{"formula": "Rb2PdGeO4", "sg": "P2_1, No. 4", "xc": "HSE06", "calculated energy gap [eV]": 3.76}
{"formula": "Ag8Al", "sg": "I4/mmm, No. 139", "xc": "r²SCAN", "calculated energy gap [eV]": 0.00}
{"formula": "InAl2P3", "sg": "Cmc2_1, No. 36", "xc": "HSE06", "calculated energy gap [eV]": 2.54}
{"formula": "Ge2Si", "sg": "P-42m, No. 111", "xc": "HSE06 with spin-orbit coupling", "calculated energy gap [eV]": 0.89}